We ran HSE on a (110) slab of orthorhombic As<sub>2</sub>InK<sub>2</sub>Li (Cmce) (14.8 Å slab) and found that its calculated E<sub>g</sub>^dir is 1.358 eV.
We ran GGA-PBEsol on monoclinic BeCl<sub>3</sub>Tl (C2/m) and found that its calculated E<sub>g</sub>^dir is 3.958 eV.
When a (11-20) slab of trigonal CdHgMg<sub>2</sub>Se<sub>4</sub> (P3m1) (10.7 Å slab) is calculated with HSEsol, the calculated E<sub>g</sub>^dir is 2.134 eV.
When a (100) slab of tetragonal BeCd<sub>3</sub>Te<sub>4</sub> (I-42m) (12.5 Å slab) is calculated with HSEsol, the calculated E<sub>g</sub>^dir is 1.438 eV.
We ran HSE on monoclinic Cl<sub>4</sub>GaOTa (C2) and found that its calculated E<sub>g</sub>^dir is 3.154 eV and its hole effective mass m<sub>h</sub>* harmonically averaged over directions is 0.775 m0.
When a sheet of monoclinic ordered WS<sub>1.5</sub>Te<sub>0.5</sub> (C2/m) (thickness 1 layer) is calculated with GLLB-SC, the calculated E<sub>g</sub>^dir is 2.212 eV.
We ran SG4 on a (010) slab of monoclinic Cs<sub>2</sub>Se<sub>4</sub>Sn<sub>2</sub>Sr (C2/m) (6.3 Å slab) (remark: doubtful: the cells may differ in a second way, such as a distortion that only some of them made, so their differences needn't come from the stated change) and found that its calculated E<sub>g</sub>^dir is 1.653 eV.
When a (100) slab of tetragonal O<sub>4</sub>PbZr (I4<sub>1</sub>md) (10.4 Å slab) is calculated with HSE, the calculated E<sub>g</sub>^dir is 1.942 eV.